Simulation summary

* Si (Fd-3m), interstitial O at the perfect 60° dislocation, Burgers vector 1/2⟨110⟩, line along ⟨110⟩, glide plane (111), core structure: glide set, with a 5/7 ring and its core atoms paired along the line, one defect per 15.4 Å of line: r2SCAN (remark: this method missed its lab check; the clean dislocation would itself be charged) defect–dislocation interaction energy at defect charge q = 0, with attraction counted as positive 1.44 eV